DFT-HSE06 predicts that a neutral W-on-Mo antisite (site 1 of 3) in NbWMo6 (P4/mmm) (32-atom cell) has a N(E) within ~0.4 eV of E<sub>F</sub> of 0.384 states/eV per atom.

DFT-r2SCAN gives MgZrCo2 (Fm-3m) a N(E) within ~0.4 eV of E<sub>F</sub> of 0.429 states/eV per atom.

DFT-r2SCAN gives a palladium substitutional on ruthenium (Pd<sub>Ru</sub>) in RuCo<sub>2</sub>NiAl<sub>4</sub> (No. 123) (1 in 4) a N(E) within ~0.4 eV of E<sub>F</sub> of 0.403 states/eV per atom.

DFT-PBEsol predicts that a neutral zinc vacancy defect (v<sub>Zn</sub>) in Ba<sub>2</sub>Ag<sub>3</sub>ZnAl<sub>4</sub> (No. 115) (40-atom cell) has a N(E) within ~0.4 eV of E<sub>F</sub> of 0.638 states/eV per atom.

MS-B86bl gives Hf<sub>2</sub>MnB<sub>2</sub> (No. 127) a N(E) within ~0.4 eV of E<sub>F</sub> of 0.383 states/eV per atom.

GAM gives Mg<sub>2</sub>Hf<sub>2</sub>ZnCd<sub>3</sub> (No. 69) a N(E) within ~0.4 eV of E<sub>F</sub> of 0.461 states/eV per atom and a mixing energy relative to MgHfZn<sub>2</sub> and MgHfCd<sub>2</sub> in the P4/mmm structure of 23.37 meV atom⁻¹.

PBEsol+U predicts that CaCu<sub>6</sub>O<sub>8</sub> (No. 225) has a N(E) within ~0.4 eV of E<sub>F</sub> of 0.445 states/eV per atom.

DFT-HSE06 gives a zinc substitutional on molybdenum (Zn<sub>Mo</sub>) (site 1 of 2) in MoN (No. 194) (25% Zn) a N(E) within ~0.4 eV of E<sub>F</sub> of 0.200 states/eV per atom.